Simulation summary

rSCAN run on Ni₂SnO₄ (Fd3̄m) finished: largest spin moment on one atom = 1.652 μB